formula; system; functional; remark; result
β-Si3N4(0001) covered with NH2 (6.0 nm⁻²) and NH (6.0 nm⁻²); "band of the Si-N stretch of NH2 bonded to Si (mixed with the motion of the slab's own bonds; the lower in wavenumber of 2 such; one mode per cell) at the reacting site after the step N-H* + Hf(NMe2)4 → N-Hf(NMe2)3* + HNMe2, 1.5 nm² per periodic cell"; r²SCAN+rVV10; the product may have lower forms; "mean length of the stretching bonds 1.743 Å; Cartesian force constant between the bond's two atoms (along the bond) 18.5 eV/Å²"
hydroxylated α-cristobalite SiO2(101) (single silanols, 4.9 OH/nm²); "band of the Si-O stretch of OH bonded to Si (the lower in wavenumber of 2 such; 2 modes per cell) at the reacting site after the step O-H* + Mo(NMe2)4 → O-Mo(NMe2)3* + HNMe2, 1.6 nm² per periodic cell"; DFT-PBEsol; the product may have lower forms; mean length of the stretching bonds 1.639 Å
a-InGaZnO4 with 6.9 surface OH sites per nm²; "band of the symmetric Si-Cl stretch of Cl bonded to Si (mixed with the Si-Si stretch of Si bonded to three Cl and Si; the highest in wavenumber of 3 such; one mode per cell) at the reacting site after the step O-H* + Si2Cl6 → O-Si(SiCl3)Cl2* + HCl (SiCl3 = trichlorosilyl), 1.2 nm² per periodic cell"; rev-vdW-DF2; "one small patch, and a learned potential made the glass; the product may have lower forms"; mean length of the stretching bonds 2.067 Å
hydroxylated monoclinic HfO2(-111) with terminal and bridging OH densities of 2.3 and 2.3 nm⁻² respectively; "band of the Ru-C stretch of CH bonded to two C and Ru (mixed with the antisymmetric Hf-O stretch of O bonded to three Hf and Ru; symmetric Hf-O stretch of O bonded to two Hf and Ru; one mode per cell) at the reacting site after the step O-H* + RuCp2 → O-Ru(C5H5)* + CpH, 1.3 nm² per periodic cell"; DFT-PBEsol; the product may have lower forms; mean length of the stretching bonds 2.128 Å
clean Si(001)-(2×1) surface; "band of the Si-Si stretch of SiH bonded to two Cl and Si (mixed with the symmetric Si-Cl stretch of Cl bonded to Si; motion of the slab's own bonds; one mode per cell) at the reacting site after the step SiH2Cl2(g) → SiHCl2* + H* (at the two atoms of one dimer (bare Si and bare Si)), 2.4 nm² per periodic cell"; DFT-PBEsol; the product may have lower forms; mean length of the stretching bonds 2.329 Å
bare Ru(0001); "band of the Ru-W stretch of W bonded to four F and three Ru (mixed with the Ru-F stretch of F bonded to Ru and W; one mode per cell) at the reacting site after the step WF5* → WF4* + F* (earlier: WF6 dissociates at its bond to F), 1.0 nm² cell"; r²SCAN+rVV10; the product may have lower forms; "mean length of the stretching bonds 2.296 Å; Cartesian force constant between the bond's two atoms (along the bond) 14.9 eV/Å²; share of the named motion in the band 41 %"
α-Al2O3(0001) (hydroxylated, bridging OH: 15.3 nm⁻²); band of the O-H stretch of hydrogen-bonded OH bonded to three Al (one mode per cell) at the reacting site after the step O-SiMe3* + AlMe3 → O-AlMe2* + SiMe4 (earlier: SiMe3(NMe2) binds at O-H and loses NMe2 as HNMe2), 1.4 nm² per periodic cell; rev-vdW-DF2; the product may have lower forms; mean length of the stretching bonds 1.007 Å
Ir(111) with a (2×2) O adlayer at quarter-monolayer coverage in fcc hollows; "band of the Ru-C stretch of CH bonded to two C and Ru (mixed with the skeletal bend at C bonded to three C and Ru; skeletal bend at CH bonded to two C and Ru; 5 modes per cell) at the reacting site after the step Ru(EtCp)2 → C14H17Ru* + H* (Ru(EtCp)2 dissociates at a C-H bond of an ethyl's CH3), 1.0 nm² per periodic cell"; DFT-PBEsol; the product may have lower forms; mean length of the stretching bonds 2.165 Å